Simulation summary

According to SevenNet-0 (machine-learned potential), Ag3ReF7 (space group Cm, no. 8) has a volume per atom of 16.4 Å³ per atom.